α-cristobalite SiO2(101) with 4.9 single silanols per nm², band of the Si-O stretch of OH bonded to Si (mixed with the bend of OH bonded to Si; motion of the slab's own bonds; 5 modes per cell) at the reacting site before the step O-H* + RuCp2 → O-Ru(C5H5)* + CpH, 1.6 nm² cell by rev-vdW-DF2 (remark: such values missed their lab check in r2SCAN+rVV10) → harmonic wavenumber (intensity-weighted mean) 894 cm-1